Computed values

When an unsupported (101) nanosheet comprising 6 cationic layers of t-Hf$_{0.5}$Zr$_{0.5}$O$_{2}$ (P42/nmc) (indices relative to a 3.6 × 3.6 × 5.2 Å cell, Hf and Zr ordered in alternate planes, without passivation, 1 Be_Hf and 1 O vacancy per 45 Å² cell, dopants in the slab's central layers) is calculated with one-shot HSE06 on r2SCAN+rVV10 orbitals and geometries (remark: not checked against measurements; the doped film is only metastable; includes a rearrangement of a face), the E$_{sol}$(Be) per Be, wurtzite BeO absorbed, monoclinic HfO$_{2}$ expelled is 2.241 eV per Be.
When a freestanding ZnO thin film with (10-10) orientation and 6 cation layers derived from the wurtzite structure (P63mc) (2×1 lateral cell (34 Å²), no adsorbates, 1 substitutional Be at Zn sites, dopants in the film centre) is calculated with r2SCAN on r2SCAN+rVV10 geometries (remark: not checked against measurements), the solution energy (taking up wurtzite BeO and giving off wurtzite ZnO) is 0.473 eV per Be and the abs. change in face-to-face E$_{vac}$ offset (doped vs. undoped) is 0.08 eV.